Simulation summary

According to harmonic transition-state theory on RPBE//rev-vdW-DF2, the reaction cyclo[CCCH2CH2CCCH2CH]* + O* → cyclo[CCCH2CH2CCCHCH]* + OH* on Ru(0001) has a log10 of the forward rate constant in s⁻¹ (200 °C, per site at unit coverages) of -2.9, a log10 of the forward rate constant in s⁻¹ (300 °C, per site at unit coverages) of -0.1, a log10 of the forward rate constant in s⁻¹ (400 °C, per site at unit coverages) of 2.0 and a log10 of the backward rate constant in s⁻¹ (300 °C, per site at unit coverages) of 2.8.
At the harmonic transition-state theory on optB88-vdW//rev-vdW-DF2 level, the reaction MoCpN* → MoN* + (Cp)* on Mo(110) (remark: the same calculation in rev-vdW-DF2 missed its lab check on barriers) shows a log10 of the forward rate constant in s⁻¹ (200 °C) of 3.5, a log10 of the forward rate constant in s⁻¹ (300 °C) of 5.1, a log10 of the forward rate constant in s⁻¹ (400 °C) of 6.3 and a log10 of the backward rate constant in s⁻¹ (300 °C, per site at unit coverages) of 7.9.
According to harmonic transition-state theory on rev-vdW-DF2, the reaction CH2CHCHCO* + O* → CHCHCHCO* + OH* on Rh(111) (remark: this method missed its lab check on barriers) has a log10 of the forward rate constant in s⁻¹ (200 °C, per site at unit coverages) of -1.8, a log10 of the forward rate constant in s⁻¹ (300 °C, per site at unit coverages) of 0.8, a log10 of the forward rate constant in s⁻¹ (400 °C, per site at unit coverages) of 2.6 and a log10 of the backward rate constant in s⁻¹ (300 °C, per site at unit coverages) of 2.6.